Simulation summary

Crystal, Case, Method, Remark, Result
a free-standing (010) film of 6 cation layers cut from polar orthorhombic (Pca21) ZrO2, "polar axis c, with 2 HF taken up on each face per 27 Å² cell", HSE06 on r2SCAN+rVV10 geometries, not checked against measurements; sensitive to the arrangement of H; the k-mesh can miss a band edge, "electron affinity (E_vac − bulk E_C), higher-E_vac face 2.56 eV; depth of the bulk conduction band minimum below vacuum on the lower-vacuum-level side 2.40 eV"
a free-standing (110) film of 6 cation layers cut from tetragonal (P42/nmc) HfO2, "indexed on a 3.6 × 3.6 × 5.2 Å cell, with 2 H2O taken up on each face per 26 Å² cell", one-shot HSE06 on r2SCAN+rVV10 orbitals and geometries, not checked against measurements; it may have no barrier to the lower form; sensitive to the arrangement of H; only metastable; the k-mesh can miss a band edge, average bulk-based EA of the two surfaces 0.32 eV
a free-standing (110) film of 8 cation layers cut from monoclinic (P21/c) Hf0.5Zr0.5O2, "Hf and Zr in alternate planes, in-plane lattice relaxed, with areas as cut, bare", one-shot HSE06 on r2SCAN+rVV10 orbitals and geometries, not checked against measurements; the k-mesh can miss a band edge, average bulk-based EA of the two surfaces 1.43 eV